Formula  Space group  Method  Result  experiment
YMgInS4  Imma, no. 74  r²SCAN  energy separation between the two highest valence bands 0.00 eV  -
Cu3Ga7Se12  Cm  r²SCAN  formation energy -0.60 eV atom⁻¹  -
barium titanate (BaTiO3)  P6_3/mmc, no. 194  r²SCAN  CBM effective mass 0.81 m_e  BaTiO3 (phase not stated): electron mass = 10 m_e (smallest effective mass, slightly oxygen-deficient)
HfZr2C3  C2/m, no. 12  r²SCAN  closest Hf–C contact distance 2.33 Å; closest Zr–C contact distance 2.34 Å  -
Ga2GeS4  Cccm, no. 66  r²SCAN  CBM effective mass 0.62 m_e  -
K3Na(SO3)2  P-3m1  r²SCAN  ab-plane hole mass 8.8 m_e; hole effective mass along [001] 44 m_e  -
W2O3(PO4)2  Pnnm, no. 58  r2SCAN + spin-orbit coupling  hole-band spin splitting 0.00 meV; spin-splitting parameter α of the valence band 0.00 eV Å; SOC-induced conduction-band spin splitting 0.00 meV; linear spin-splitting coefficient of the conduction band 0.00 eV Å  -
Na3TcO5  P3121  r²SCAN  atomic volume 13.0 Å3/atom  -